First-principles data

HSE06 on r2SCAN geometries predicts that an In atom (bonded to 6 O at 2.08 to 2.28 Å) in a-InGaZnO$_{4}$ (low density, 5.24 g/cc) (melt-quench model no. 2, without defects) (remark: such values missed their lab check, which had only other elements; a learned potential made the glass) has a ¹¹⁵In NQCC (C_Q) of -167 MHz.